With r2SCAN+rVV10, we obtain for Sb-121 Moessbauer spectrometry of BaSb$_{2}$F$_{12}$ (barium hexafluoroantimonate) in P$\bar{1}$ an isomer shift against InSb (Sb) of 9.85 mm/s, a quadrupole coupling (Sb) of -1.28 mm/s, a field gradient Vzz (Sb) of 2.92 ×10²¹ V/m² and a field gradient's asymmetry (Sb) of 0.87.
Calculations on BaCo$_{2}$Ga$_{3}$ in Cmcm with r²SCAN yield a states at the Fermi level of 0.51 per eV per atom.
With r²SCAN, we obtain for Rh$_{2}$GaSi in P4/mmm a plasma frequency of 5.19 eV, a rms Fermi velocity of 6.47 ×10⁵ m/s, a resistivity times mean free path of 14.0 ×10⁻¹⁶ Ω m², a lowest plasma frequency of 4.52 eV, a highest plasma frequency of 6.32 eV and a resistivity times mean free path along best axis of 9.89 ×10⁻¹⁶ Ω m².
With r²SCAN, we obtain for La$_{6}$RuRh in R$\bar{3}$ a nearest neighbours (La–Ru) of 2.83 Å and a nearest neighbours (La–Rh) of 2.87 Å.
Calculations on Ba$_{5}$Pt$_{5}$Zn$_{2}$ in C2/m with r²SCAN yield an interband ε2 (0.5 eV) of 34, an interband ε2 (0.75 eV) of 30, an interband ε2 (1 eV) of 24, an interband ε2 (1.25 eV) of 17, an interband ε2 (1.5 eV) of 15 and an interband ε2 (2 eV) of 11.
Calculations on RaThP$_{2}$ in R$\bar{3}$m with r2SCAN+rVV10 shifted to the HSE06 gap yield a refractive index at long wavelengths of 3.31, an electronic permittivity of 11.0, a refractive index at 589 nm of 3.21, a birefringence at long wavelengths of 0.096, a birefringence at 589 nm of 0.311 and an onset of direct absorption at 1 per μm of 1.00 eV.
Calculations on Sc$_{3}$Ir$_{2}$Zn in Cmmm with r²SCAN yield an interband ε2 (0.5 eV) of 29, an interband ε2 (0.75 eV) of 28, an interband ε2 (1 eV) of 47, an interband ε2 (1.25 eV) of 34, an interband ε2 (1.5 eV) of 25 and an interband ε2 (2 eV) of 17.
Calculations on the 155Gd Mössbauer spectrum of LaGd2Mg3Ir2Pt in Amm2 with r²SCAN yield an isomer shift against a source in SmPd3 (Gd) of 0.17 mm/s, a quadrupole coupling (Gd) of 2.39 mm/s, a field gradient Vzz (Gd) of 5.44 ×10²¹ V/m² and a field gradient's asymmetry (Gd) of 0.92.